Computed values

Compound, Space group, System, Method, Remark, "Equilibrium E_a for Ru-vacancy-assisted diffusion from the ground-state site, Ru-rich [eV]", "Ti-rich equilibrium activation enthalpy of diffusion via V_Ru, with its most stable site as the zero of energy [eV]"
RuTi, "Pm-3m, cubic", "solute La atoms, chemical-potential range limited by precipitation of the pure elements or by vacancies forming spontaneously, without other compounds as competing phases", RPBE on r2SCAN geometries, the same calculation in r2SCAN missed its lab check; may not be converged with the cell's size; this route is in doubt, 8.97, 4.53